Computed values

At the PBEsol on HSE06 geometries level, Ru_{Zr} in monoclinic ZrO₂ (space group P2₁/c) (charge -1, spin 1/2, about C1 symmetry, nucleus: Zr with 7 O at 2.05 to 2.27 Å, 3.17 Å from the atom with the most spin) (remark: not checked against measurements) shows an e²qQ/h (⁹¹Zr) of -20.2 MHz.